Calculations on Mg2ZrCu (P4/mmm) with EAM (force field) (remark: without LO-TO splitting) yield an ω_max(Γ) of 310 cm^-1. Calculations on HfSnSi2O8 (I-4m2) with GGA-PBEsol (remark: without LO-TO splitting) yield an ω_max(Γ) of 999 cm^-1. With GGA-PBEsol, we obtain for WPdNi6 (P4/mmm) (remark: without LO-TO splitting) an ω_max(Γ) of 276 cm^-1. With MACE-MPA-0 (machine-learned potential), we obtain for W2Nb2CN (P3m1) (remark: without LO-TO splitting) an ω_max(Γ) of 586 cm^-1. With SevenNet-l3i5 (machine-learned potential), we obtain for V2AlO6 (C2/m) (remark: doubtful: it relaxed to a cell whose proportions differ from the given one's by over 8%; without LO-TO splitting) an ω_max(Γ) of 934 cm^-1. Calculations on Sc2AgZn (Pmma) with MACE-MPA-0 (machine-learned potential) (remark: without LO-TO splitting) yield an ω_max(Γ) of 187 cm^-1. Calculations on BaAl2TiO6 (I-42m) with MACE-MPA-0 (machine-learned potential) (remark: without LO-TO splitting) yield an ω_max(Γ) of 755 cm^-1. With N12, we obtain for SrPtTeO6 (P312) (remark: without LO-TO splitting) an ω_max(Γ) of 665 cm^-1. With MACE-MPA-0 (machine-learned potential), we obtain for BaMgZnBi2 (Cmc2_1) (remark: without LO-TO splitting) an ω_max(Γ) of 188 cm^-1. With GGA-PBEsol, we obtain for TiNbMo6 (P4/mmm) (remark: without LO-TO splitting) an ω_max(Γ) of 298 cm^-1. With GFN1-xTB (tight binding), we obtain for ordered PbSe0.8Te0.2 (P-3m1) (remark: without LO-TO splitting) an ω_max(Γ) of 187 cm^-1. Calculations on V3Pb (Cmcm) with GGA-PBEsol (remark: without LO-TO splitting) yield an ω_max(Γ) of 295 cm^-1.